Computed values

compound; symmetry; system; method; remark; substitution energy [eV]
chalcopyrite magnesium silicon arsenide; I-42d; Au_Si, 1 in 8; LDA; doubtful: it includes the strain energy of another functional's geometry; 2.23
Mg2ScNbO6; R3; P substituting for O (site 1 of 2), 1 in 24; PBEsol; -; 7.82
GaSr4Si3; Pmm2; Pb_Ga, 1 in 4; HSE06; -; 0.01
Sr3SiCl2; C2/m; Se_Cl, 1 in 10; r2SCAN+SOC; -; -0.09
ordered Mg0.25Zn0.75WO4; P2; Se_O (site 8 of 8), 1 in 32; PBEsol; -; 4.54
Sc4CuC2Sb; P-6m2; Sn substituting for Sb, 1 in 4; PBEsol; doubtful: this method may have relaxed the cell to another structure than the given one; 0.18
Al2RhRu3Ti2; Pmm2; Fe_Ru (next to 2 Al, 2 Rh, 4 Ru and 6 Ti), 1 in 12; r2SCAN; -; 1.34
AlIr2Ti; I4/mmm; Ag_Ir, 1 in 16; r2SCAN+SOC; -; 2.48
ordered TaW0.5Mo0.5; Fm-3m; Mo-site vanadium, 1 in 8; MS1; doubtful: it includes the strain energy of another functional's geometry; 0.33
FeHf3N; Cmcm; Al_Fe, 1 in 6; PET-OMat-S (machine-learned potential); -; -0.09
Cu2ZnGeTe4; I-42m; Si substituting for Te, 1 in 16; vdW-DF-cx; doubtful: it includes the strain energy of another functional's geometry; 1.44
In2Cs2As2O; C2/m; Se_As, 1 in 8; PET-MAD-S 1.6 (machine-learned potential); -; -0.72